{"formula": "BeAlPTe", "sg": "R3m, No. 160", "case": "carriers: electrons", "xc": "PBEsol, with HSE06's band energies", "remark": "not converged", "mobility of electrons along the unique axis c of a uniaxial crystal [cm2/V·s]": 460}
{"formula": "CsRbHfO3", "sg": "P2_1/m, No. 11", "case": "temperature: 300", "xc": "HSE06", "lattice part of the thermal conductivity parallel to c at 300 K (Boltzmann transport theory, HSE06 hybrid DFT) [W/m-K]": 0.73}
{"formula": "MnHg2In4Pb2", "sg": "P2/m", "case": "wavelength: 633, thickness: 10", "xc": "r²SCAN", "b*": 2, "C*_ab": 2, "solar absorptivity of a planar surface [%]": 23, "daylight transmittance at a film thickness of 10 nm [%]": 20, "width of the energy window where the principal components of Re ε differ in sign [eV]": 0.00, "difference in %R between polarizations (λ = 633 nm) [points]": 4}
{"formula": "Mg3InGaSn3Sb8", "sg": "P-4, No. 81", "case": "(103) surface", "xc": "r²SCAN", "surface energy σ [J/m2]": 0.6}
{"formula": "AlSi4C4N", "sg": "Cmc2_1, No. 36", "case": "(130) surface", "xc": "r²SCAN", "surface energy σ [J/m2]": 2.7}
{"formula": "NiMnF6", "sg": "R-3", "xc": "r²SCAN+U", "volume per atom [Å3/atom]": 11}
{"formula": "TiW3Re2", "sg": "P-3m1, No. 164", "xc": "r²SCAN", "mean interband contribution to Im ε between 800 and 2500 nm": 57.4, "average 700–1350 nm optical absorption per particle volume for a small spherical nanoparticle in water [μm² per μm³]": 3.7, "average 400–700 nm optical absorption per particle volume for a small spherical nanoparticle in water [μm² per μm³]": 10.2}
{"formula": "GaSiSe", "sg": "R-3m", "case": "(0001) surface", "xc": "r²SCAN+rVV10", "ionization potential (IP) [eV]": 5.7}
{"formula": "KZnGaAs2", "sg": "Pnma", "case": "(011) surface", "xc": "r²SCAN+rVV10", "surface energy σ [J/m2]": 0.6}
{"formula": "Al2C", "sg": "R-3m, No. 166", "xc": "r²SCAN+D4", "shear modulus [GPa]": 78, "Young modulus [GPa]": 195}
{"formula": "KO2", "sg": "Cmce, No. 64", "xc": "HSE06+D3", "remark": "the magnetic order is undecided", "magnetic moment [μ_B/atom]": 0.0}
{"formula": "BaMg2BiSb", "sg": "Pnma, No. 62", "xc": "r²SCAN", "volume per atom [Å3/atom]": 33}